Simulation summary

[r2SCAN] Si substituting for Al at the Σ3 (111)[1-10] symmetric tilt grain boundary in NiAl with the CsCl structure, areal solute density 1/0.57 nm⁻² (remark: not checked against measurements): min E_seg vs. substitutional solute in bulk NiAl (E_seg < 0: segregation favored) = -0.17 eV